| crystal | space group | system | functional | result |
|---|---|---|---|---|
| LaIrO3 | Pnma | - | AMSET without the carriers' screening of phonons (r2SCAN's bands fitted to HSE06's, with spin-orbit coupling) | AMSET-calculated electron mobility μe at 900 K 1 cm² V⁻¹ s⁻¹; peak n-type thermoelectric power factor S²σ at 900 K from AMSET 10.4 μW/(cm K²); S (AMSET, ne = 10¹⁹ cm⁻³, T = 900 K) -602 μV/K; peak n-type ZT at 900 K with an assumed lattice thermal conductivity 0.68; AMSET electron mobility along the second-best axis at 900 K 2 cm² V⁻¹ s⁻¹; inverse electron lifetime due to polar phonons in the impurity-free crystal at 900 K 570.6 per ps |
| Mg2InSbN4 | Pmn21 | - | AMSET without the carriers' screening of phonons (r2SCAN's bands fitted to HSE06's, with spin-orbit coupling) | AMSET-calculated electron mobility μe at 900 K 64 cm² V⁻¹ s⁻¹; peak n-type thermoelectric power factor S²σ at 900 K from AMSET 4.7 μW/(cm K²); S (AMSET, ne = 10¹⁹ cm⁻³, T = 900 K) -222 μV/K; peak n-type ZT at 900 K with an assumed lattice thermal conductivity 0.32; AMSET electron mobility along the second-best axis at 900 K 63 cm² V⁻¹ s⁻¹; inverse electron lifetime due to polar phonons in the impurity-free crystal at 900 K 115.4 per ps |
| BiAsTe3 | P21/m | - | AMSET without the carriers' screening of phonons (r2SCAN's bands fitted to HSE06's, with spin-orbit coupling) | AMSET-calculated electron mobility μe at 900 K 18 cm² V⁻¹ s⁻¹; peak n-type thermoelectric power factor S²σ at 900 K from AMSET 14.5 μW/(cm K²); S (AMSET, ne = 10¹⁹ cm⁻³, T = 900 K) -179 μV/K; peak n-type ZT at 900 K with an assumed lattice thermal conductivity 0.80; AMSET electron mobility along the second-best axis at 900 K 23 cm² V⁻¹ s⁻¹; inverse electron lifetime due to polar phonons in the impurity-free crystal at 900 K 157.4 per ps |
| CaBi2Se4 | R-3m | temperature: 900, bands: hse06, carriers: electrons, doping: 19 | AMSET without the carriers' screening of phonons (r2SCAN's bands fitted to HSE06's, without spin-orbit coupling) | AMSET-calculated electron mobility μe at 900 K 26 cm² V⁻¹ s⁻¹; AMSET electron mobility along the second-best axis at 900 K 37 cm² V⁻¹ s⁻¹; POP share of the total electron scattering rate at 900 K (pure crystal) 96 %; inverse electron lifetime due to polar phonons in the impurity-free crystal at 900 K 223.7 per ps; electron mobility at n = 10¹⁹ cm⁻³ and 900 K (AMSET) 24 cm² V⁻¹ s⁻¹; electron conductivity σn at 900 K (10¹⁹ electrons/cm³, AMSET) 38 S/cm |
| thortveitite-type In2Ge2O7 | C2/m | - | AMSET without the carriers' screening of phonons (r2SCAN's bands fitted to HSE06's, with spin-orbit coupling) | AMSET-calculated electron mobility μe at 900 K 7 cm² V⁻¹ s⁻¹; peak n-type thermoelectric power factor S²σ at 900 K from AMSET 1.4 μW/(cm K²); S (AMSET, ne = 10¹⁹ cm⁻³, T = 900 K) -282 μV/K; peak n-type ZT at 900 K with an assumed lattice thermal conductivity 0.11; AMSET electron mobility along the second-best axis at 900 K 7 cm² V⁻¹ s⁻¹; inverse electron lifetime due to polar phonons in the impurity-free crystal at 900 K 846.7 per ps |
| ferrielectric CuInP2S6 | - | - | AMSET without the carriers' screening of phonons (r2SCAN's bands fitted to HSE06's, with spin-orbit coupling) | AMSET-calculated electron mobility μe at 900 K 14 cm² V⁻¹ s⁻¹; peak n-type thermoelectric power factor S²σ at 900 K from AMSET 3.2 μW/(cm K²); S (AMSET, ne = 10¹⁹ cm⁻³, T = 900 K) -320 μV/K; peak n-type ZT at 900 K with an assumed lattice thermal conductivity 0.25; AMSET electron mobility along the second-best axis at 900 K 17 cm² V⁻¹ s⁻¹; inverse electron lifetime due to polar phonons in the impurity-free crystal at 900 K 245.8 per ps |
| ilmenite CdSnO3 | - | - | AMSET without the carriers' screening of phonons (r2SCAN's bands fitted to HSE06's, with spin-orbit coupling) | AMSET-calculated electron mobility μe at 900 K 25 cm² V⁻¹ s⁻¹; peak n-type thermoelectric power factor S²σ at 900 K from AMSET 2.9 μW/(cm K²); S (AMSET, ne = 10¹⁹ cm⁻³, T = 900 K) -241 μV/K; peak n-type ZT at 900 K with an assumed lattice thermal conductivity 0.21; AMSET electron mobility along the second-best axis at 900 K 26 cm² V⁻¹ s⁻¹; inverse electron lifetime due to polar phonons in the impurity-free crystal at 900 K 280.2 per ps |
| Zn3Se2S | Cc | - | AMSET without the carriers' screening of phonons (r2SCAN's bands fitted to HSE06's, with spin-orbit coupling) | AMSET-calculated electron mobility μe at 900 K 71 cm² V⁻¹ s⁻¹; peak n-type thermoelectric power factor S²σ at 900 K from AMSET 4.9 μW/(cm K²); S (AMSET, ne = 10¹⁹ cm⁻³, T = 900 K) -213 μV/K; peak n-type ZT at 900 K with an assumed lattice thermal conductivity 0.34; AMSET electron mobility along the second-best axis at 900 K 70 cm² V⁻¹ s⁻¹; inverse electron lifetime due to polar phonons in the impurity-free crystal at 900 K 130.4 per ps |
| Zn4SeS3 | R3m | - | AMSET without the carriers' screening of phonons (r2SCAN's bands fitted to HSE06's, with spin-orbit coupling) | AMSET-calculated electron mobility μe at 900 K 51 cm² V⁻¹ s⁻¹; peak n-type thermoelectric power factor S²σ at 900 K from AMSET 4.6 μW/(cm K²); S (AMSET, ne = 10¹⁹ cm⁻³, T = 900 K) -233 μV/K; peak n-type ZT at 900 K with an assumed lattice thermal conductivity 0.32; AMSET electron mobility along the second-best axis at 900 K 52 cm² V⁻¹ s⁻¹; inverse electron lifetime due to polar phonons in the impurity-free crystal at 900 K 152.8 per ps |
| MgZn3Se4 | I-42m | - | AMSET without the carriers' screening of phonons (r2SCAN's bands fitted to HSE06's, with spin-orbit coupling) | AMSET-calculated electron mobility μe at 900 K 68 cm² V⁻¹ s⁻¹; peak n-type thermoelectric power factor S²σ at 900 K from AMSET 4.6 μW/(cm K²); S (AMSET, ne = 10¹⁹ cm⁻³, T = 900 K) -212 μV/K; peak n-type ZT at 900 K with an assumed lattice thermal conductivity 0.32; AMSET electron mobility along the second-best axis at 900 K 66 cm² V⁻¹ s⁻¹; inverse electron lifetime due to polar phonons in the impurity-free crystal at 900 K 138.0 per ps |
| MgZnS2 | Pna21 | temperature: 900, bands: hse06, carriers: electrons, doping: 19 | AMSET without the carriers' screening of phonons (r2SCAN's bands fitted to HSE06's, with spin-orbit coupling) | AMSET-calculated electron mobility μe at 900 K 29 cm² V⁻¹ s⁻¹; AMSET electron mobility along the second-best axis at 900 K 29 cm² V⁻¹ s⁻¹; POP share of the total electron scattering rate at 900 K (pure crystal) 95 %; inverse electron lifetime due to polar phonons in the impurity-free crystal at 900 K 212.8 per ps; electron mobility at n = 10¹⁹ cm⁻³ and 900 K (AMSET) 25 cm² V⁻¹ s⁻¹; electron conductivity σn at 900 K (10¹⁹ electrons/cm³, AMSET) 40 S/cm |
| BaBAsO5 | P3121 | - | AMSET without the carriers' screening of phonons (r2SCAN's bands fitted to HSE06's, with spin-orbit coupling) | AMSET-calculated electron mobility μe at 900 K 4 cm² V⁻¹ s⁻¹; peak n-type thermoelectric power factor S²σ at 900 K from AMSET 1.8 μW/(cm K²); S (AMSET, ne = 10¹⁹ cm⁻³, T = 900 K) -352 μV/K; peak n-type ZT at 900 K with an assumed lattice thermal conductivity 0.14; AMSET electron mobility along the second-best axis at 900 K 4 cm² V⁻¹ s⁻¹; inverse electron lifetime due to polar phonons in the impurity-free crystal at 900 K 791.9 per ps |